Simulation summary

Q: What does DFT (r2SCAN) give for MoTa3 (Cmmm, No. 65)?
A: The 5d-projected electron count per Ta site in the occupied bands is 4.0, the Ta 5d-band center vs. EF (occupied states) is -1.89 eV, the 4d-projected electron count per Mo site in the occupied bands is 5.3 and the Mo 4d-band center vs. EF (occupied states) is -1.95 eV.

Q: What does r²SCAN+rVV10 give for C16H8O8Th (C2/c, No. 15)?
A: The bandgap pressure coefficient αP is -32.2 meV/GPa, the calculated V(dE_g/dV) is 0.58 eV, the calculated slope of the minimum direct gap vs. ln(V/V0) is 0.58 eV and the bulk modulus (K) is 18.1 GPa.